DFT results

Al(C<sub>6</sub>H<sub>5</sub>O<sub>3</sub>)(H<sub>2</sub>O)<sub>4</sub>²⁺ (aq), octahedral, singlet, ligand bound by 1 carbonyl O and 1 phenolic O; ligand, in any protonation state: maltolate
functional: B3LYP-D4/C-PCM with no outer waters
bond length from Al to the ligand's phenolic O: 1.837 Å
bond length from Al to the ligand's carbonyl O: 1.894 Å
distance from Al to the nearest coordinated water oxygen: 1.913 Å
longest Al–water bond distance: 1.948 Å